Calculated properties

YMg₄Cu (110) [Cmmm] | r²SCAN | E_vac − EF: 3.5 eV